DFT-r2SCAN gives a Ga atom (bonded to 4 O; 2.69 Å from the defect) at an O vacancy (charge +2; the missing O was bonded to 2 In, 1 Ga and 1 Zn; nearest metals In at 2.3 Å, Zn at 2.4 Å, In at 2.4 Å, Ga at 2.7 Å and Zn at 3.2 Å) in a-InGaZnO4 (cooling rate 3 K/ps) (remark: not checked against measurements; a learned potential made the glass; without the cell's charged background, about 0.2 eV higher per unit of positive charge; with the core hole its sign may differ) an initial-state Ga 1s core-level binding energy shift relative to the Ga average in the defect-free film of 0.54 eV and a Ga 1s binding energy shift in the initial-state approximation, relative to the same atom without the defect of 0.73 eV.